Q: What does HSE06 hybrid DFT give for BiLa2As [P4/mmm] (P = 1.5 GPa)?
A: The computed E_gap is 0.00 eV.

Q: What does DFT (PBEsol) give for K2CaSe2 [P-3m1] (biaxial ε_∥ = +0.8%, (10-10) plane)?
A: The computed E_g^dir is 2.181 eV.

Q: What does r2SCAN meta-GGA give for TiHfMgO5 [Cmc2_1]?
A: The unit cell dimension a is 3.862 angstrom, the b lattice parameter is 9.996 angstrom, the c is 10.14 angstrom, the ρ is 5.611 g cm⁻³, the average nearest-neighbor distance is 1.944 angstrom and the minimum first-shell distance around Hf is 1.968 angstrom.

Q: What does evGW0@r2SCAN give for C5H6N2O5 [P-1] (P = 4 GPa)?
A: The computed E_g^dir is 5.163 eV.

Task: estimate the PBEsol+DMFT result for In2NiIr2Zr3Mg [Amm2].
Answer: computed E_gap 0.00 eV

Q: What does PBEsol+SOC give for Mo7RhNi2 [P3m1]?
A: The computed E_gap is 0.00 eV.

Q: What does BLYP give for HgZn3Se4 [P-4m2]?
A: The computed E_gap is 0.39 eV.

Task: estimate the HSE06 hybrid DFT result for Cu2Rb2STe [Amm2].
Answer: electron effective mass 0.39 m0

Q: What does DFT (PBEsol) give for Ca2RuO4 [Cmce] (at 8 GPa)?
A: The net magnetization is 0.14 μ_B/atom.

Task: estimate the rev-vdW-DF2 result for Bi4Se7S [Cm] (-2.4% [010] uniaxial strain).
Answer: electron effective mass 0.22 m0

Task: estimate the MS2 result for Ti2ZrHfO8 [Pm] (remark: doubtful: it includes the strain energy of another functional's geometry).
Answer: ΔE_f -3.36 eV atom⁻¹

Task: estimate the r2SCAN meta-GGA result for FeTa7 [Im-3m].
Answer: bulk elastic modulus 204 GPa

Task: estimate the DFT (PBEsol) result for PdZrGe [Pnma].
Answer: computed E_gap 0.00 eV

Task: estimate the PET-OMat-S (machine-learned potential) result for InCu2AuCo2 [P3m1] (remark: without LO-TO splitting).
Answer: top zone-centre optical mode 223 1/cm

Q: What does HSE06+D3(BJ) give for ZrTiSe2Te2 [C2/m] (in the unit cell of HfZrSe2Te2)?
A: The density of states N(E) averaged over approximately E_F ± 0.2 eV is 0.133 states/eV per atom.

Q: What does PET-OMat-S (machine-learned potential) give for Ni4PtCo [Pm]?
A: The G_VRH is 95.80 GPa, the E_Hill is 247.9 GPa, the isotropic Poisson ratio (VRH) is 0.294, the v_L (polycrystal) is 5.339 km s⁻¹, the transverse acoustic velocity v_T in polycrystalline form is 2.885 km s⁻¹ and the elastic-constant Debye temperature T_D is 421.6 K.